Formula, Space group, Method, S-site bond length averaged over the 6 nearest neighbours [Å]
MgSn2HgS4, No. 10, DFT (PBEsol), 2.779
Rb2SBr4I2, C2/m, DFT (r2SCAN), 2.589
HgSn2ZnS4, No. 12, DFT (PBEsol), 2.803
Rb2AcYS4, No. 10, DFT (r2SCAN), 3.142
Th3S3H3IBr2, No. 8, r2SCAN+D3(BJ), 2.835